First-principles data

When ordered InP0.5Sb0.5 [P3m1] is calculated with PET-MAD-S 1.6 (machine-learned potential), the bulk modulus B0 is 52 GPa. We ran PET-MAD-S 1.6 (machine-learned potential) on SrCaPtAu [F-43m] and found that its bulk modulus B0 is 56 GPa. We ran GGA-PBEsol on BeZnPbTe3 [Cc] and found that its bulk modulus B0 is 34 GPa. When FeRh3Al2 [P4/mmm] is calculated with GGA-PBEsol, the bulk modulus B0 is 216 GPa.